At the PBE level, Ag<sub>3</sub>BaTa<sub>3</sub>O<sub>10</sub> (Fmm2) shows a mass per unit volume of 7.88 g/cm3, an energy relative to competing phases of 52 meV per atom and an E<sub>coh</sub> of 5.98 eV atom⁻¹.
According to r²SCAN+U, BaMn<sub>3</sub>O<sub>4</sub> (Pmn2<sub>1</sub>) has a cell volume per atom of 15.4 A^3/atom.